monoclinic HfO2 [No. 14], hafnium-site calcium (Ca_Hf), charge -1, spin 1/2, about C1 symmetry, nucleus: O with 2 Hf at 1.96 to 2.04 Å and 1 Ca at 2.20 Å, 2.93 Å from the atom with the most spin
functional: HSE
remark: this charge is never the stable one
local p-channel spin population (PAW-sphere projection): 0.014 electrons